Simulation summary

Formula & Space group & Case & Functional & Remark & Result \\
\hline
wurtzite-phase AlN(0001) capacitor with IrO$_{2}$-terminated SrIrO$_{3}$(001) top and bottom electrodes shorted together & - & 8 cation planes thick, cubic perovskite SrIrO3 strained to fit the film, single domain & LDA on r2SCAN+rVV10 geometries & the same calculation in HSE06 missed its lab check; an electrode reconstructed; an interface reacted & electron barrier Φ$_{e}$ at the interface with negative bound polarization charge 2.96 eV; n-type SBH (polarization into the interface) 2.50 eV; hole barrier Φ$_{h}$ at the interface with negative bound polarization charge 1.34 eV; p-type Schottky barrier with polarisation pointing towards the interface 1.81 eV \\
m-hafnium oxide & - & O self-interstitial, 0 charge state, on the oxygen site with 3 hafnium neighbors between 2.04 and 2.14 Å & r²SCAN & - & average partial charge from Bader analysis of 2 hafnium atoms 3.1 Å away from the defect center 2.65 e; Hf Bader charge (one atom, 3.3 Å from the defect center) 2.65 e; O Bader charge (one atom, 3.6 Å from the defect center) -1.28 e; O Bader charge (one atom, 4.3 Å from the defect center) -1.35 e \\
free pair of neutral beryllium and phosphorus atoms & - & lowest electronic state obtained, classical binary collision, repulsive part of the potential only, energy in the centre-of-mass frame & scalar-relativistic ωB97M-V & not checked against measurements & momentum-transfer cross section at 100 eV 1.62 Å²; momentum-transfer cross section at 300 eV 0.773 Å²; momentum-transfer cross section at 1000 eV 0.300 Å²; momentum-transfer cross section at 3000 eV 0.0970 Å² \\
Si(OH)$_{2}$F–OSi(OH)$_{3}$ + H2O (aqueous Si–O cleavage assisted by H$_{3}$PO$_{4}$, SiO$_{2}$ cluster model) & - & 3 additional explicit water molecules, 1 M etchant, associative mechanism & ωB97M-V/C-PCM//B3LYP-D4 & this method missed its lab check; the change with temperature is unreliable & log10 of the reaction rate per bond in 1/s from the Eyring equation at 80 °C with 1 M etchant 2.9; log10 of the reaction rate per bond in 1/s from the Eyring equation at 160 °C with 1 M etchant 2.4 \\
copper & Fm$\bar{3}$m & freestanding 1.86-nm-thick (111)-oriented thin film, number of atomic layers N = 9 & PBEsol on rescaled r2SCAN geometries & - & g(E$_{F}$), electronic density of states per atom at the Fermi level 0.308 states/(eV atom) \\
(0001) surface of β-Si$_{3}$N$_{4}$ with NH$_{2}$ and NH coverages of 6.0 and 6.0 nm⁻² & - & C atom (in C6H18N3Sn; bonded to 3 H and N; one of 6 alike) of the adsorbed product of the step N-H* + Sn(NMe2)4 → N-Sn(NMe2)3* + HNMe2, surface coverage 0.67 nm⁻² & r2SCAN on r2SCAN+rVV10 geometries & the product may have lower forms & ground-state QTAIM charge of C 0.38 e; Bader charge of C with the core hole (hole charge included) -0.76 e; adsorbate's uptake of Bader electrons in response to core ionisation (overstates the charge transfer) 0.12; full span of initial-state C 1s XPS shifts within the set of like atoms (highest − lowest) 0.33 eV \\
(001) silicon with HfO$_{2}$ over an interlayer of SiO$_{2}$ & - & Si atom (bonded to 1 O at 1.65 Å, 1 Cl at 2.08 Å and 2 Si at 2.29 to 2.31 Å; bonded to the added Cl; 0.8 Å into the Si from the Si/SiO2 interface at the channel's upper face) at a Si dangling bond (backed by two Si and one O) with added Cl (charge 0; 0.2 Å into the Si from the Si/SiO2 interface at the channel's upper face) in a stack & PBEsol ΔSCF on HSE06 geometries & atoms' shifts narrowly missed their lab check; one small model of the interface; the frozen core made Si's shifts 12% too large in test molecules & Si 2p binding energy shift with respect to the average in the interior of defect-free silicon 1.52 eV; Si 2p initial-state shift with respect to the average binding energy in the interior of the silicon without the defect 0.97 eV; final-state contribution to the Si 2p core-level shift relative to the mean line inside defect-free Si 0.55 eV \\
O-atom transfer MoO$_{3}$(g) + CO(g) → MoO$_{2}$(g) + CO$_{2}$(g) & - & - & PW6B95-D3(BJ)//ωB97X-D3(BJ) & the same calculation in ωB97M-V missed its lab check on transition metals' reaction enthalpies & ΔH$_{rxn}$ at 298 K 14.6 kJ/mol \\
low-temperature Ni$_{3}$Sn$_{2}$ & - & r²SCAN geometry, b < a < c setting & LAK & - & areal ballistic conductance for transport normal to the (111) plane 0.509 ×10¹⁵ S/m² \\
clean (110) surface of tungsten & - & reaction [C5H14NSi]* + Hf(NEtMe)4 → NEtMe* + [C5H14NSi]Hf(NEtMe)3* (Hf(NEtMe)4 = tetrakis(ethylmethylamido)hafnium) at a full inhibitor layer of (dimethylamino)trimethylsilane (bound by SiMe3(NMe2) → SiC5H14N* + ½ H2; 2.0 per nm²), 1.48 nm² slab cell, gas phase at 10 Pa & transition-state theory on optB88-vdW//r2SCAN+rVV10 & not checked against measurements; from a constrained structure, not a true saddle; its electronic state is in doubt; with estimated vibrations & log10 k$_{fwd}$ (k$_{fwd}$ in s⁻¹, adsorbed reactant) at 250 °C -14.0 \\
zinc-blende boron nitride & - & Si atom occupying a B lattice site, lowest formation energy configuration for each q & HSE & not checked against measurements & formation energy change ΔE$_{form}$ at the VBM for defect charge +1 and a -1.5% hydrostatic change in cell volume 260 meV; formation energy change ΔE$_{form}$ at the VBM for defect charge +1 and a +1.5% hydrostatic change in cell volume -252 meV; change in defect formation energy at -2% biaxial strain in the (001) plane, most favorable orientation, charge state +1, Fermi level at the VBM 648 meV; change in defect formation energy at +2% biaxial strain in the (001) plane, most favorable orientation, charge state +1, Fermi level at the VBM -340 meV; ΔE$_{form}$ (-1% strain, uniaxial stress ∥ [110], q = +1, E$_{F}$ at VBM, most stable orientation) 189 meV; ΔE$_{form}$ (+1% strain, uniaxial stress ∥ [110], q = +1, E$_{F}$ at VBM, most stable orientation) -86 meV \\
reaction Ta((CH3)3CN)(N(CH3)2)* → Ta((CH3)3CN)* + N(CH3)2* on N-terminated ε-TaN(10-11) & - & - & rev-vdW-DF2 & this method missed its lab check; only an estimate, as no saddle converged & energy barrier for the surface reaction from the adsorbed initial state 0.60 eV \\